DFT results

Within hybrid DFT (HSE06), ScInN₂ (P4/mmm, no. 123) is found to have a theoretical E_gap of 1.33 eV.

Within DFT (r2SCAN), GaAl₂As₂Sb (I4̄m2, no. 119) is found to have a reciprocal of the direction-averaged inverse hole effective mass of 0.196 m_e.

Within DFT-PBEsol, GeSi₂ (P3m1, no. 156) is found to have a single-crystal elastic constant C33 of 181.2 GPa, a single-crystal elastic constant C44 of 53.16 GPa, a Voigt-Reuss-Hill Poisson ratio ν_VRH of 0.219, a Vickers hardness predicted by an empirical model of 8.927 GPa, a longitudinal sound velocity v_l (polycrystalline) of 6.934 km s⁻¹ and a polycrystalline shear wave velocity of 4.157 km s⁻¹.

Al (Fm-3m) (+0.75% biaxial strain in the (001) plane) was studied in PET-MAD-S 1.6 (machine-learned potential), where its strain energy equals 0.464 meV per atom and its direction-averaged in-plane stress σ_ip (positive for tension) equals 0.671 GPa.